Calculated properties

According to ωB97M-V//PBE0-D3(BJ), the gas-phase reaction Sr(NEt2)2 → SrH(NEt2) + EtN=CHMe (remark: not checked against measurements) has a Gibbs energy change on reaction at 700 K and 1 bar of 8 kJ mol⁻¹.